DFT results

We ran PBE+D2 on CrSBr (Pmmn) (remark: doubtful: it includes the strain energy of another functional's geometry) and found that its ΔEf is -0.9 eV atom⁻¹.
When CO₂ (R32) is calculated with PBEsol+D3(BJ), the ΔEf is -0.9 eV atom⁻¹.
When ordered PbSe₀.₄Te₀.₆ (R3̄m) is calculated with DFT (PBEsol), the ΔEf is -0.4 eV atom⁻¹.
When MnO₂ (Fd3̄m) is calculated with DFT-LDA, the ΔEf is -1.8 eV atom⁻¹. In experiments on MnO2 (pyrolusite, P42/mnm), the formation enthalpy is -520.03 kJ/mol (298 K).
When AlCNb₂ MAX phase is calculated with DFT-LDA (remark: doubtful: it includes the strain energy of another functional's geometry), the ΔEf is -0.6 eV atom⁻¹.
We ran WC on HfO₇Sr₃Ti (I4mm) (remark: doubtful: it includes the strain energy of another functional's geometry) and found that its ΔEf is -3.4 eV atom⁻¹.
When V7Ni6B8 (P6/m) is calculated with DFT (PBE), the ΔEf is -0.6 eV atom⁻¹.
When CSi (R3m) is calculated with DFT (PBEsol), the ΔEf is -0.1 eV atom⁻¹. Experimentally, CSi (cubic, beta, F-43m) has a formation enthalpy of -65.3 kJ/mol (298.15 K).
We ran PBE+D3(BJ) on ordered GaSe₀.₅S₀.₅ (R3m) and found that its ΔEf is -0.6 eV atom⁻¹.
When Sn2Si4C5Ge (P3m1) is calculated with PET-OMat-S (machine-learned potential), the ΔEf is 0.4 eV atom⁻¹.
When Na₆Sn₂Zn (C2/m) is calculated with DFT (PBEsol), the ΔEf is -0.2 eV atom⁻¹.
We ran DFT-LDA on ordered Hf₀.₅Zr₀.₅O₂ (Pc) (remark: doubtful: it includes the strain energy of another functional's geometry) and found that its ΔEf is -3.9 eV atom⁻¹.
When SnGe3 (I-42d) is calculated with WC (remark: doubtful: it includes the strain energy of another functional's geometry), the ΔEf is 0.0 eV atom⁻¹.
When ordered Si₀.₈₇₅Ge₀.₁₂₅ (Cm) is calculated with MACE-MPA-0 (machine-learned potential), the ΔEf is 0.0 eV atom⁻¹.
When Li₂NbS₆Ta (P4/m) is calculated with DFT (PBEsol), the ΔEf is -0.9 eV atom⁻¹.
When Cd₂Co₃N₂Ni₃ (P4mm) is calculated with DFT (PBEsol), the ΔEf is -0.1 eV atom⁻¹.